Computed values

[LDA] CaCdO2 (space group P4/mmm, #123), neutral Cd antisite on the Ca site, 32-atom supercell, referenced to the pure elements (remark: doubtful: it includes the strain energy of another functional's geometry): E_f = 4.3 eV